Calculated properties

rev-vdW-DF2 gives the surface reaction BCl3_ads → BCl2_ads + Cl_ads on single-crystal Mo(111) (remark: not checked against measurements) a ΔE_rxn (species adsorbed separately) of -0.47 eV.
optB88-vdW//rev-vdW-DF2 predicts that the reaction CNC(CH2)NC* → CH2CNC* + CN* on Ru(0001) precovered with 3.9 CN per nm² (1.02 nm² cell) (remark: not checked against measurements; the layer rearranges into a higher form than its reference, and a lower one may exist) has a ΔE_rxn (species adsorbed separately) of 0.59 eV.